First-principles data

Within r2SCAN+rVV10, the band of the bend of SiH bonded to three Si (4 modes per cell) at the reacting site after the step SiH2Cl2(g) → SiH2Cl* + Cl* (at two bonded surface atoms (bare Ge and bare Ge)) on otherwise H-passivated (110) surface of Si (1.3 nm² per periodic cell) (remark: the product may have lower forms) is found to have an intensity-weighted band centre (harmonic) of 623 cm^-1 and a vibrational wavenumber in the harmonic approximation with hydrogen exchanged for deuterium of 465 cm^-1.
The band of the skeletal bend at Hf bonded to three Cl and two O (mixed with the torsion of OH bonded to Si; Hf-O stretch of OH bonded to two Hf; one mode per cell) at the reacting site after the step Hf-O-H* + HfCl4 → Hf-O-HfCl3* + HCl (earlier: HfCl4 binds at O-H and loses Cl as HCl, then H2O replaces the grafted group's Cl with OH, releasing HCl (three times)) on SiO₂(101) (α-cristobalite, 4.9 single silanols/nm²) (1.6 nm² per periodic cell) was studied in r2SCAN+rVV10 (remark: such values missed their lab check in r2SCAN+rVV10; the product may have lower forms), where its harmonic frequency equals 526 cm^-1.